RS-DDH predicts that Cs3TlF4 (space group R3m, no. 160) (biaxially strained by +2% in the (0001) plane) has a calculated direct band gap of 7.569 eV. LAK gives MoN (space group P6_3/mmc, no. 194) (biaxially strained by -1.2% in the (10-10) plane) a D(E) averaged from about 0.2 eV below to about 0.2 eV above E_F of 0.347 states/eV per atom. DFT-PBEsol gives ZnY2O4 (space group Fd-3m, no. 227) an ε_s of 18. DFT-r2SCAN predicts that Ti4Rh (space group R-3m, no. 166) has an electrical resistivity at 300 K of 61 uOhm cm. DFT-PBEsol gives BaPdZn2Si (space group I4mm, no. 107) a D(E) averaged from about 0.2 eV below to about 0.2 eV above E_F of 0.463 states/eV per atom, a G_Hill of 26.58 GPa, an E_VRH of 71.19 GPa, an elastic modulus C11 of 118.8 GPa, an elastic modulus C12 of 30.66 GPa and an elastic modulus C13 of 64.52 GPa. PET-OMAD-S (machine-learned potential) predicts that MgS (space group P6_3mc, no. 186) (initial symmetry P63mc) has a G_Hill of 17.00 GPa, an E_VRH of 46.28 GPa, an E − E(P42/mnm) of -24.36 meV/atom, a Poisson's ratio from the Hill-averaged bulk and shear moduli of 0.361, a longitudinal wave velocity of the polycrystalline aggregate of 6.140 km/s and an isotropic aggregate V_S of 2.861 km/s. DFT-r2SCAN gives MoPtAl2 (space group P4/mmm, no. 123) an a-axis length of 4.167 Å, a c-axis length of 3.360 Å, a density ρ of 9.820 g/cm^3, a mean nearest-neighbour (NN) spacing of 2.676 Å, a shortest center-to-vertex distance in the Pt coordination polyhedron of 2.676 Å and a longest Pt–X distance (X = first-shell neighbor) of 3.360 Å. HSE12s predicts that Sn2GeSi (space group P-6m2, no. 187) has a calculated direct band gap of 0.477 eV.